First-principles data

1. Sm6Bi2O7 (space group P-4m2): r²SCAN, from the optical spectrum Drude plasma frequency 3.88 eV
2. Sr$_{4}$Ni$_{3}$H$_{12}$ (space group Im$\bar{3}$m): r²SCAN, from the optical spectrum Drude plasma frequency 3.17 eV
3. Nb2ON2F (space group C2/m): r²SCAN, from the optical spectrum Drude plasma frequency 3.17 eV
4. CaInO$_{2}$ (space group R$\bar{3}$m): r²SCAN, from the optical spectrum Drude plasma frequency 2.66 eV